DFT results

Formula  Symmetry  Case  Functional  Remark  Result
rhombohedral LaAlO3  R-3c  Hf on Al's site next to a vacancy of La, in its lowest form at each charge  hybrid DFT (HSE06)  rough, as the host's stress is far from linear; not checked against measurements  minimum principal component of the elastic dipole tensor, charge state -2, Fermi level at the valence band maximum (positive for expansion) 12.3 eV; middle principal elastic dipole moment at charge -2, Fermi level at VBM (sign convention: positive expands the crystal) 18.9 eV; maximum eigenvalue of the elastic dipole tensor Pij for q = -2 and EF = E_VBM (positive = expansive) 21.0 eV
Ge  -  iridium at a substitutional site, lowest-energy configuration for each charge state  DD-r2SCAN  the spin is unsure  minimum principal component of the elastic dipole tensor, charge state -1, Fermi level at the valence band maximum (positive for expansion) -6.8 eV; middle principal elastic dipole moment at charge -1, Fermi level at VBM (sign convention: positive expands the crystal) -5.4 eV; maximum eigenvalue of the elastic dipole tensor Pij for q = -1 and EF = E_VBM (positive = expansive) 8.4 eV